DFT results

When the Fe2CoNi (110) surface in P4/mmm, tetragonal (8.2 Å film) is calculated with EAM (force field), the γ_surf is 1.7 J/m^2.

We ran PBE on the (10-10) surface of wurtzite ZnS in P63mc (9.8 Å film) (remark: doubtful: it includes the strain energy of another functional's geometry) and found that its γ_surf is 0.4 J/m^2.

When the (010) surface of In3AlAs4 in Cm (8.4 Å film) is calculated with revTPSS (remark: doubtful: it includes the strain energy of another functional's geometry), the γ_surf is 0.5 J/m^2.

Measurements on Ag (Fm-3m) find a mean surface energy of 1.12 J/m² (polycrystal). When the hcp Ag (0001) surface (7.3 Å film) is calculated with PBE+SOC (remark: doubtful: it includes the strain energy of another functional's geometry), the γ_surf is 0.9 J/m^2.

Measurements on Ga (Cmce) find a mean surface energy of 0.77 J/m² (293 K). We ran LDA on the (010) surface of Ga in Cmce (3.8 Å film) (remark: doubtful: it includes the strain energy of another functional's geometry) and found that its γ_surf is 0.8 J/m^2.

When the TiVSi4 (110) surface in F222, orthorhombic (6.1 Å film) is calculated with PET-OMat-S (machine-learned potential), the γ_surf is 2.3 J/m^2.

When the MgIr2Si (110) surface in Fm-3m, cubic (8.4 Å film) is calculated with PBEsol, the γ_surf is 1.6 J/m^2.

When the MnP-type PtGe (010) surface (5.6 Å film) is calculated with WC (remark: doubtful: it includes the strain energy of another functional's geometry), the γ_surf is 1.5 J/m^2.

When the Ti2CrN3 (010) surface in Immm, orthorhombic (6.3 Å film) is calculated with PBEsol (remark: doubtful: it includes the strain energy of another functional's geometry), the γ_surf is 1.4 J/m^2.

When the wurtzite AlAs (11-20) surface (6.0 Å film) is calculated with r2SCAN+D3(BJ) (remark: doubtful: it includes the strain energy of another functional's geometry), the γ_surf is 1.0 J/m^2.

We ran PBEsol on the CdMgSSe (11-20) surface in R3m, rhombohedral (6.2 Å film) and found that its γ_surf is 0.5 J/m^2.

When the ordered Mg0.25Zn0.75O (010) surface in Cm, monoclinic (6.5 Å film) is calculated with PBEsol, the γ_surf is 1.1 J/m^2.

When the (11-20) surface of YLuO3 in P-3m1 (3.6 Å film) is calculated with PBE, the γ_surf is 1.2 J/m^2.

When the Hf4ZrC2N3 (010) surface in Imm2, orthorhombic (9.2 Å film) is calculated with PET-OMat-S (machine-learned potential), the γ_surf is 1.3 J/m^2.

When Co (Fm-3m) is measured, the mean surface energy is 2.282 J/m² (high temperature, near melting point). We ran PBEsol on the beta-Co (001) surface (5.2 Å film) and found that its γ_surf is 3.0 J/m^2.

We ran PET-OMat-S (machine-learned potential) on the (0001) surface of hcp Sc in P63/mmc (10.2 Å film) and found that its γ_surf is 1.1 J/m^2.